| crystal | symmetry | system | measured | method | remark | result |
|---|---|---|---|---|---|---|
| white tin (Sn) | - | (101) face, 17.0-Å-thick slab | - | DFT-PBE | - | DOS near E_F (about ±0.2 eV) 0.534 states/eV per atom |
| rock salt InN | Fm3̄m | - | - | DFT-PBEsol | doubtful | DOS near E_F (about ±0.2 eV) 0.009 states/eV per atom |
| Mg₂Ca | P6₃/mmc | Sc dopant on a Ca site (ScCa), 1/12 substitution | - | PW91 | - | DOS near E_F (about ±0.4 eV) 0.699 states/eV per atom |
| rhombohedral Bi₂Se₃ | R3̄m | freestanding sheet, 2-layer-thick film | - | PBEsol+D3 | - | valence band maximum below the vacuum level 5.7 eV |
| ordered Sn₀.₅Ge₀.₅SSe | Cm | - | - | PBE+D3(BJ) | - | lattice parameter a 13.28 Å; cell length b 3.643 Å; c 12.58 Å; crystal density 5.094 g/cm³; average nearest-neighbor distance 2.523 Å; cell angle beta (conventional cell) 117.7 ° |
| beta-Ge3N4 | P63/m | - | - | DFT-PBEsol | - | volume per atom 12 Å3/atom |
| Si₅C | Imm2 | neutral F at an interstitial site (Fᵢ), periodic cell with 30 atoms | - | DFT-PBEsol | - | DOS near E_F (about ±0.4 eV) 0.123 states/eV per atom |
| GaBNSb | P3m1 | (11-20) surface, 5.2 Å film | - | DFT-PBEsol | - | DOS near E_F (about ±0.2 eV) 0.155 states/eV per atom |
| ZnIn2Te4 | I-4 | - | band gap = 1.4 eV (indirect, photoconductivity) | DFT-PBE | - | calculated maximum bandgap in the neighbourhood of the Fermi energy 0.954 eV; calculated energy gap between occupied and unoccupied states 0.954 eV |
| ScHoSb₂ | R3̄m | - | - | MACE-MPA-0 (machine-learned potential) | - | Hill shear modulus 39.30 GPa; modulus of elasticity (Hill average) 97.75 GPa; elastic constant C11 113.7 GPa; elastic constant C12 32.13 GPa; elastic constant C13 44.97 GPa; elastic constant C33 100.2 GPa |
| W3MoTe8 | Pmm2 | neutral W vacancy (site 1 of 3), 24-atom cell, from the pure elements | - | rev-vdW-DF2 | - | defect formation energy 2.4 eV |
| InSbSe₃ | - | neutral Se on the Sb site (SeSb) in a sheet, 20 atoms per supercell, pure elements as reference | - | DFT-r2SCAN | doubtful: it includes the strain energy of another functional's geometry | defect formation energy 1.6 eV |